crystal, space group, functional, result
C4H12ClP, P6_3mc, r2SCAN+rVV10 shifted to the HSE06 gap, refractive index for 589 nm light polarised normal to the c axis 1.59; index of refraction for c-polarized light (589 nm) 1.58
AgAuSr4, P4/mmm, r2SCAN meta-GGA, ε2 at 0.5 eV excluding the intraband (Drude) term 44; ε2 at 0.75 eV excluding the intraband (Drude) term 33; ε2 at 1 eV excluding the intraband (Drude) term 19; ε2 at 1.25 eV excluding the intraband (Drude) term 18; ε2 at 1.5 eV excluding the intraband (Drude) term 18; ε2 at 2 eV excluding the intraband (Drude) term 9.2
Mg6O8Si, Fm-3m, r2SCAN meta-GGA, electric field gradient Vzz at Mg 0.97 ×10²¹ V/m²; Mg-site field-gradient asymmetry parameter 0.46; Mg quadrupolar coupling constant CQ (absolute value) 4.65 MHz; frequency of the uppermost Mg NQR line 1.34 MHz; electric field gradient Vzz at Si 0.00 ×10²¹ V/m²
Nb2O7Tl4, P-3m1, r2SCAN+rVV10, ⟨q_Bader⟩(Tl) 0.74 e; ⟨q_Bader⟩(Nb) 2.66 e; ⟨q_Bader⟩(O) -1.18 e